Calculated properties

trigonal LaGaGe2 [P-3m1, #164] by r2SCAN -> hyperbolic spectral bandwidth Δ(ħω) 0.00 eV, average interband contribution to Im(ε) in the 800–2500 nm range 34
hexagonal La5Bi3Br [P6_3/mcm, #193] by r2SCAN+rVV10 -> net magnetization 0.00 μB/atom
orthorhombic BaFeN2 [Cmce, #64] by r2SCAN -> average net Bader charge per Ba atom 1.45 e, average net Bader charge per Fe atom 1.25 e, average net Bader charge per N atom -1.35 e
tetragonal Ba2PdGa3Ge4 [P-4m2, #115] by r2SCAN -> ε2^inter(0.5 eV) 82, ε2^inter(0.75 eV) 42, ε2^inter(1 eV) 34, ε2^inter(1.25 eV) 28, ε2^inter(1.5 eV) 21, ε2^inter(2 eV) 18